Computed values

| Crystal | Case | Functional | Remark | O–N bond length [angstrom] | Wavenumber of the highest harmonic normal mode of the defect in a frozen host [cm^-1] | Bader partial charge on that oxygen [e] | Bader partial charge on that nitrogen [e] |
|---|---|---|---|---|---|---|---|
| N on O's site in amorphous InGaZnO4 of low density (4.75 g/cm³) | charge +1, as N bonded to an O, with O bonded to Ga at 1.96 Å, In at 2.08 Å, and N bonded to Zn at 1.93 Å, Zn at 2.05 Å, In at 2.15 Å | DFT (r2SCAN) | a learned potential made the glass | 1.502 | 819 | -0.90 | -0.84 |